Calculated properties

With DD-RSH-CAM, we obtain for a Pt_Mg center in tetragonal ordered Mg₀.₅Zn₀.₅Se (P4̄m2) (alloy with ordered site occupancies) (remark: spin-orbit coupling matters here, and is left out; less sure for a partly filled d or f shell; a charge may not be stable) a transition level above valence band (+2/+1) of 0.02 eV and a transition level below conduction band (+2/+1) of 3.73 eV. Calculations on a surface S atom (bonded to Zn, and to Si of the adsorbate; 1.8 Å above the adsorbate-free surface's top heavy atom) beside reacted SiCl4 (split into Cl3Si (on S and Zn) and Cl (on Zn)) on bare zinc-blende ZnS(110) (adsorption density 0.82 nm⁻²) with HSE06 ΔSCF on r2SCAN+rVV10 geometries (remark: its lab check passed, but had no case like this; other products may be lower) yield a core-level S 2p3/2 binding energy (from the vacuum level of the adsorbate-free surface, calibrated to one measured line) of 166.88 eV and a core-level S 2p3/2 binding-energy shift (relative to the substrate's own line) of -0.17 eV. With optB88-vdW//rev-vdW-DF2, we obtain for H2 adsorbed on Ru(0001) precovered with 11.8 F per nm² (1.02 nm² cell) (remark: the same calculation in rev-vdW-DF2 missed its lab check on clean surfaces; it may split as it lands; it binds differently on the clean surface) a change in adsorption energy from the clean surface (positive if weaker) of 0.37 eV. With HSE06 on r2SCAN+rVV10 geometries, we obtain for Na-Y co-doped wurtzite ZnO with 16.7% Na and 16.7% Y on the cation sites (unstressed, one Zn₃₂Na₈Y₈O₄₈ SQS, uniform polarity inversion across the flat-layer hexagonal state) a theoretical band gap (at the transition state) of 2.95 eV. Calculations on a shorted capacitor of wurtzite AlN (0001) between O-ended IrO2(101) electrodes (8 cation planes thick, rutile IrO2 strained to fit the film, single domain, polarized from bottom to top, with one N vacancy in the outermost layer at the bottom interface, one per 50 Å², neutral cell, planes counted from the interface that the polarization points away from) with r2SCAN+rVV10 (remark: not checked against measurements; an electrode reconstructed) yield a mean cation Bader charge in cation plane 7 of 2.40 e and a mean cation Bader charge in cation plane 8 of 2.38 e. Calculations on heavily magnesium-doped 4H-SiC (P6_3mc) with 1.56% carbon-site substitution (7.6×10²⁰ cm⁻³) (supercell with periodic neutral dopants, hexagonal site, 4 nearest-neighbour Si, lattice vectors of the undoped host (r2SCAN), site symmetry m, scalar-relativistic (no SOC)) with TASK on r2SCAN geometries (remark: not checked against measurements; another form is close in energy, and other methods may prefer it) yield a theoretical mean energy of the third-lowest minority-spin impurity band in the gap (above the valence band edge) of 2.90 eV, a theoretical bottom of the third-lowest minority-spin impurity band in the gap (above the valence band edge) of 2.75 eV, a theoretical top of the third-lowest minority-spin impurity band in the gap (above the valence band edge) of 3.09 eV, a filling of the third-lowest minority-spin impurity band in the gap of 0.0 %, a share on Mg of the third-lowest minority-spin impurity band in the gap of 8 % and a share on Mg's neighbors of the third-lowest minority-spin impurity band in the gap of 42 %. With LDA on PBEsol geometries, we obtain for chemical (antisite) disorder in cubic triniobium aluminide (Nb₃Al) (Pm3̄n) (LRO parameter 0.00, ordered = 1, random = 0) a density of states at the Fermi level of 0.89 states/(eV atom) and an energy above the perfect crystal of 0.138 eV/atom. Calculations on Ba on Si's site in HfSiO4 (I41/amd) with r2SCAN yield a distance from the Ba atom to its nearest neighbour, O (charge 0) of 2.27 Å, a displacement of the Ba atom from the lattice site (charge 0) of 0.87 Å, a distance from the Ba atom to its nearest neighbour, O (charge -1) of 2.12 Å, a displacement of the Ba atom from the lattice site (charge -1) of 0.90 Å, a distance from the Ba atom to its nearest neighbour, O (charge -2) of 2.27 Å and a displacement of the Ba atom from the lattice site (charge -2) of 0.80 Å. With r2SCAN, we obtain for the Ti interstitial defect in hydrogenated amorphous silicon nitride with excess Si (SiN:H, 13 at.% H) (q = +1, cell-to-cell mean) (remark: the glass is a bond-switching model) a net spin moment (at the start of migration) of 1 μB, a distance from Ti to its nearest atom (at the start of migration) of 1.85 Å and a strain energy of the glass (at the start of migration) of 5.59 eV. With r2SCAN, we obtain for Zr-doped Zn₂SnO₄ (P₄₁₂₂) with 3.12% of the Zn sites substituted (7.7×10²⁰ cm⁻³) (ordered array of neutral impurities, 6 nearest-neighbor O, pure host's r2SCAN lattice, local symmetry 2, spin-orbit coupling neglected) (remark: the same calculation in HSE06 missed its lab check; another form is close in energy, and other methods may prefer it) a rise of the absorption edge (undoped host with as many electrons in rigid bands) of 1.375 eV, an optical effective mass (undoped host with as many electrons in rigid bands) of 0.471 m_e and a unscreened plasma energy (undoped host with as many electrons in rigid bands) of 2.13 eV. With r2SCAN+rVV10 + harmonic transition-state theory on rescaled r2SCAN geometries and vibrations, we obtain for Heᵢ diffusion in cubic hafnium(III) nitride (HfN) (Fm3̄m) (remark: not checked against measurements; most of the impurity would be trapped at vacancies, so a measured diffusivity would be lower) a log10 of the diffusivity in m²/s (100 °C) of -21.5, a log10 of the diffusivity in m²/s (400 °C) of -14.7, a log10 of the diffusivity in m²/s (800 °C) of -11.5, an activation energy of diffusion (Arrhenius slope at 400 °C) of 1.14 eV and a log10 of the diffusion prefactor D0 in m²/s (400 °C) of -6.2. Calculations on a freestanding (101)-oriented tetragonal Hf₀.₅Zr₀.₅O₂ (P42/nmc) thin film with a thickness of 5 cation layers (indexed using lattice parameters 3.6, 3.6 and 5.2 Å, Hf planes alternating with Zr planes, 2 O-to-NH exchange(s) per 45 Å² on each of the two surfaces) with PBEsol on r2SCAN+rVV10 geometries (remark: not checked against measurements; the bare film is only metastable) yield an energy change from the bare film (per O replaced by NH, taking up NH3 and giving off H2O, negative if favorable) of 0.931 eV. Calculations on free-standing single layer of 1T-SnS₂ with one adsorbed chromium atom with r2SCAN+rVV10+SOC (remark: at one charge the adatom has sunk in, nearly as a split interstitial; such values missed their lab check) yield a transition level above valence band (+2/+1) of -0.06 eV, a transition level below conduction band (+2/+1) of 2.02 eV and a transition level relative to the vacuum level (+2/+1) of -7.17 eV. Calculations on the first transition state in the aqueous cleavage of the Si-O bond of Si-OH at a corner of the cube Si8O12, whose other corners bear H (a cluster model of SiO2) by H3PO4 (3 further explicit waters, etchant at 1 mol/L, associative path; at this point: Si-O forms) with B3LYP-D4/C-PCM yield a Si-O distance (bond to the leaving group) of 1.656 Å, a magnitude of the imaginary frequency of 104 cm-1, a Si-O distance (forming bond) of 2.199 Å and an angle between the forming bond and the bond to the leaving group of 79 degrees. Calculations on an O atom (bonded to 1 Ga and 2 Zn; 2.55 Å from the defect) at interstitial H (charge +1; as a hydroxyl; nearest metals In at 2.7 Å, In at 2.8 Å, Zn at 2.9 Å, Zn at 2.9 Å and Ga at 3.1 Å) in amorphous In-Ga-Zn oxide (In:Ga:Zn = 1:1:2) with HSE06 on r2SCAN geometries (remark: such values missed their lab check; a learned potential made the glass) yield a quadrupole coupling C_Q of ¹⁷O of 5.37 MHz. Calculations on a single Fe adatom on α-cristobalite SiO2(101) with 2.4 OSiMe3 and 2.4 OH per nm² (adsorption only, no surface reaction) with PBEsol (remark: the same calculation in r2SCAN+rVV10 missed its lab check; may include a change of the surface itself; an atom lies within the surface) yield a binding energy against the free atom (positive if bound) of 0.65 eV. Calculations on the reaction Rh(acac)(cod)* → Rh(cod)* + acac* on Rh(111) precovered with 5.7 NH per nm² (1.57 nm² cell, acac: acetylacetonate, cod: 1,5-cyclooctadiene) with rev-vdW-DF2 (remark: this method missed its lab check on clean surfaces' barriers; any barrier to entering the layer is left out) yield an energy of the transition state relative to the gas-phase reactant of -0.22 eV. With r2SCAN+rVV10 on rev-vdW-DF2 geometries, we obtain for an ordered monolayer of the thiol C12H23F3S (R-SH → RS* + H*, R = 12,12,12-trifluorododecyl, H* on a surface anion) on Al₂O₃(0001) (α phase, clean surface) (remark: not checked against measurements; a small difference, which magnifies errors; at one density or more, protons moved, so the layer isn't quite the equation's product; at one density or more, includes a rearrangement of the surface; at one density or more, a surface atom has sunk, which raises the work function, and another form may be as low) a reaction energy per added molecule (on going from 3.41 to 3.83 per nm², negative if favourable) of -3.0 eV. With r2SCAN, we obtain for antipolar orthorhombic (Pbca) HfO₂ doped with 6.25 cat.% Sc, charge-compensated by oxygen vacancies on 1.56% of the O sites (+1% biaxial strain relative to the polar phase's (001) plane, lowest-energy orientation for this phase, one Hf₃₀Sc₂O₆₃ SQS cell) (remark: not checked against measurements) a shortest edge of the pseudocubic cell of 4.977 Å, a middle edge of the pseudocubic cell of 5.080 Å and a longest edge of the pseudocubic cell of 5.292 Å. Calculations on an O atom (neighbours Zn at 1.87 Å (which has 3 O), Zn at 1.90 Å (4 O), In at 2.07 Å (4 O)) in amorphous InGaZnO4 of low density (5.53 g/cm³) (defect-free, quenched sample 8, 1 eV broadening, energy scale calibrated to ZnO's measured peak) with r2SCAN with a full core hole (remark: not checked against measurements; a learned potential made the glass) yield a peak cross-section of the O K-edge absorption (1st of 4 peaks) of 0.93 Mb, a peak cross-section of the O K-edge absorption (2nd of 4 peaks) of 0.79 Mb, a peak cross-section of the O K-edge absorption (3rd of 4 peaks) of 0.51 Mb and a peak cross-section of the O K-edge absorption (4th of 4 peaks) of 0.51 Mb. With r2SCAN, we obtain for La-for-Hf substitution in amorphous Hf₄₁Si₁₁N₄₈ (average over sites) (remark: a learned potential made the glass) a Bader charge of La of 1.67 e, a Bader volume of La of 18.8 Å³, a magnetic moment of La of 0 μB and a distance from La to its nearest atom of 2.37 Å. With r2SCAN, we obtain for cubic gallium(III) antimonide (GaSb) (F4̄3m) ((111)[112̄] shear superimposed on a constant hydrostatic tensile stress of 2 GPa, other stress components relaxed, stress and strain relative to the hydrostatic state) a true shear stress (at 1.4% shear strain) of 0.38 GPa, a true shear stress (at 3.5% shear strain) of 0.92 GPa, a true shear stress (at 7% shear strain) of 1.74 GPa, a true shear stress (at 10.5% shear strain) of 2.44 GPa, a true shear stress (at 14% shear strain) of 3.03 GPa and a true shear stress (at 17.5% shear strain) of 3.51 GPa. Calculations on an In atom (bonded to 5 O; 3.69 Å from the defect) at an O vacancy holding two H (charge 0; as two H on metals; the missing O was bonded to 3 In; nearest metals In at 2.0 Å, In at 2.3 Å, In at 2.5 Å, Zn at 2.9 Å and In at 3.4 Å) in amorphous In-Zn-O with In:Zn = 5:1 with LAK on r2SCAN geometries (remark: such values missed their lab check, which had only other elements; a learned potential made the glass) yield a quadrupole coupling C_Q of ¹¹⁵In of 118 MHz. With harmonic transition-state theory on RPBE//rev-vdW-DF2, we obtain for the reaction Cu(cyclo[CCHCHCHCH])(P(CH3)3)* → Cu(P(CH3)3)* + cyclo[CCHCHCHCH]* on Cu(111) (remark: an adsorbate's ring lies on the surface, and has nearly left its metal) a log10 of the forward rate constant in s⁻¹ (200 °C) of 6.6, a log10 of the forward rate constant in s⁻¹ (300 °C) of 7.9 and a log10 of the forward rate constant in s⁻¹ (400 °C) of 8.8. With transition-state theory on r2SCAN+rVV10, we obtain for the ligand transfer F* + AlCl(CH3)2 → CH3* + AlFCl(CH3), which hands CH3 to the added Zn atom (originally bonded to 5 F) on ZnF₂(110) slab with one more ZnF₂ unit (1.65 nm² supercell) (remark: this method missed its lab check on barriers; a higher saddle may lie on the way; a surface atom is also pulled from its site; the products lie above the transition state) a log10 of the rate constant of crossing the barrier in s⁻¹ (from the adsorbed state, 150 °C) of 7.9, a log10 of the rate constant of crossing the barrier in s⁻¹ (from the adsorbed state, 250 °C) of 8.8 and a log10 of the rate constant of crossing the barrier in s⁻¹ (from the adsorbed state, 350 °C) of 9.5. With RPBE, we obtain for P replacing Si at the (103)[010] STGB in C11b WSi₂ (one impurity atom per 1.00 nm²) (remark: not checked against measurements) a segregation energy from a substitutional site in bulk WSi2 (negative if bound) (most stable site) of -0.17 eV. Calculations on gaseous Mg(OH)(OEt) (name: ethoxo(hydroxo)magnesium) with binary-encounter-Bethe (BEB) theory on Hartree-Fock orbitals with an ωB97M-V threshold (remark: this method missed its lab check) yield a peak total electron-impact ionization cross section of 11.7 Å². With HSE06 ΔSCF on r2SCAN geometries, we obtain for an O atom (neighbours Ga at 1.79 Å (which has 4 O), Zn at 1.94 Å (4 O), In at 2.23 Å (4 O); 3.48 Å from the defect) at an O vacancy holding one H (charge -1; as H on metal; the missing O was bonded to 2 In, 1 Ga and 1 Zn; nearest metals Ga at 1.8 Å, In at 2.1 Å, In at 2.2 Å, Zn at 2.2 Å and In at 3.5 Å) in amorphous phase of In-Ga-Zn-O with 5:1:3 cation stoichiometry (remark: not checked against measurements; a learned potential made the glass; it may ionize in a larger cell; metals trap two of the electrons, and in HSE06 such forms are almost never as stable as charge +1; without the cell's charged background, about 0.2 eV higher per unit of positive charge) a core-level O 1s binding-energy shift (relative to its element's mean in the defect-free film) of -0.39 eV. With r2SCAN+rVV10, we obtain for the band of the Hf-O stretch of OH bonded to two Hf (mixed with the antisymmetric Hf-O stretch of O bonded to three Hf; bend of OH bonded to two Hf; one mode per cell) at the reacting site before the step O-H* + (O)2HfCl2* → (O)3HfCl* + HCl (earlier: HfCl4 binds at O-H and loses Cl as HCl, then the grafted group loses Cl as HCl to another O-H; one surface proton had also moved) on hydroxylated (001) surface of monoclinic HfO₂ with 7.6 bridging OH groups per nm² (1.1 nm² surface cell) (remark: less sure, as it couples to atoms that were held) a share of the named motion in the band of 25 %. Calculations on interstitial Li at the core of the 30° Shockley partial dislocation with Ga core atoms in cubic gallium monophosphide (GaP) (F4̄3m) (Burgers vector 1/6⟨112⟩, line along ⟨110⟩, glide plane (111), core structure: glide set, with its core atoms paired along the line, one defect per 15.4 Å of line) with r2SCAN (remark: this method missed its lab check in Si; includes the potential of a charged line, which depends on the cell) yield a binding energy to the dislocation (positive if they attract, charge +1) of 0.78 eV. Calculations on the F_O-F_O associate in cubic yttrium sesquioxide (Ia3̄) (in the q = 0 charge state) with r2SCAN (remark: such values missed their lab check) yield an initial-state O 1s binding-energy shift from the perfect crystal (one atom 5.5 Å from the defect's centre) of 0.21 eV. Calculations on a Zn atom (neighbours O at 1.97, 2.00 and 2.04 Å; H at 1.67 Å; nearest metal Zn at 2.83 Å; 1.67 Å from the defect) at an O vacancy holding one H (charge 0; as H on metal; the missing O was bonded to 1 Ga and 2 Zn; nearest metals Ga at 1.8 Å, Zn at 1.9 Å, Zn at 1.9 Å, Zn at 3.2 Å and Zn at 3.3 Å) in amorphous Ga-Zn-O with Ga:Zn = 1:5 with r2SCAN (remark: a learned potential made the glass; it may ionize in a larger cell; this form is never the stable one in HSE06) yield a net s spin on the atom (in its PAW sphere) of -0.003 electrons, a net p spin on the atom (in its PAW sphere) of 0.001 electrons and a net d spin on the atom (in its PAW sphere) of 0.011 electrons.